Simulation summary

Within G0W0@ωB97X-D3(BJ)//ωB97X-D3(BJ), gaseous GaF3(SMe2) (name: (dimethyl sulfide)trifluorogallium) (remark: not checked against measurements) is found to have a vertical ionization energy from occupied level 14 (counted from the HOMO, degenerate levels as one) of 21.3 eV, a vertical ionization energy from occupied level 15 (counted from the HOMO, degenerate levels as one) of 24.3 eV, a vertical ionization energy from occupied level 16 (counted from the HOMO, degenerate levels as one) of 26.9 eV, a vertical ionization energy from occupied level 17 (counted from the HOMO, degenerate levels as one) of 27.0 eV and a vertical ionization energy from occupied level 18 (counted from the HOMO, degenerate levels as one) of 35.2 eV.

gaseous AlMe2(dmp) (name: (3-dimethylaminopropyl)dimethylaluminium) was studied in G0W0@ωB97X-D3(BJ)//ωB97X-D3(BJ) (remark: not checked against measurements), where its vertical ionization energy from occupied level 14 (counted from the HOMO, degenerate levels as one) equals 17.2 eV, its vertical ionization energy from occupied level 15 (counted from the HOMO, degenerate levels as one) equals 18.9 eV, its vertical ionization energy from occupied level 16 (counted from the HOMO, degenerate levels as one) equals 20.7 eV, its vertical ionization energy from occupied level 17 (counted from the HOMO, degenerate levels as one) equals 21.0 eV, its vertical ionization energy from occupied level 18 (counted from the HOMO, degenerate levels as one) equals 22.3 eV and its vertical ionization energy from occupied level 19 (counted from the HOMO, degenerate levels as one) equals 23.8 eV.

Within G0W0@ωB97X-D3(BJ)//ωB97X-D3(BJ), gaseous Te(NH2)(NHtBu) (name: amido(tert-butylamido)tellurium) (remark: not checked against measurements) is found to have a vertical ionization energy from occupied level 14 (counted from the HOMO, degenerate levels as one) of 18.2 eV, a vertical ionization energy from occupied level 15 (counted from the HOMO, degenerate levels as one) of 19.5 eV, a vertical ionization energy from occupied level 16 (counted from the HOMO, degenerate levels as one) of 22.4 eV, a vertical ionization energy from occupied level 17 (counted from the HOMO, degenerate levels as one) of 24.3 eV, a vertical ionization energy from occupied level 18 (counted from the HOMO, degenerate levels as one) of 26.4 eV and a vertical ionization energy from occupied level 19 (counted from the HOMO, degenerate levels as one) of 27.5 eV.